{"formula": "orthorhombic Al20FeO48Y11", "sg": "#22", "xc": "r²SCAN", "remark": "the magnetic order is undecided", "net magnetization [μB/atom]": 0.06}
{"formula": "tetragonal Cd3Mg2Se5", "sg": "#119", "xc": "HSE06", "calculated E_g^dir [eV]": 2.19, "volumetric mass density [g/cm3]": 4.64, "decomposition energy ΔE_d (compound minus competing phases) [meV per atom]": 4}
{"formula": "spinel CdSc2Se4", "xc": "HSE06", "atomic volume [Å^3/atom]": 25.6}
{"formula": "Zn2Ga(BC4N4)3(CN)4", "sg": "P3m1", "xc": "r2SCAN+rVV10", "volumetric mass density [g/cm3]": 1.78, "cohesion energy [eV atom⁻¹]": 5.68}
{"formula": "monoclinic Au6InMg3", "sg": "#11", "xc": "GGA-PBEsol", "net magnetization [μB/atom]": 0.00}
{"formula": "rhombohedral Fe4Ir", "sg": "#166", "xc": "r²SCAN", "atomic volume [Å^3/atom]": 12.5}
{"formula": "La3Cu9Al2", "sg": "Immm", "xc": "r²SCAN", "atomic volume [Å^3/atom]": 17.6}
{"formula": "monoclinic Ag8FeS8Sb7", "sg": "#8", "xc": "r2SCANh", "calculated energy gap [eV]": 0.19}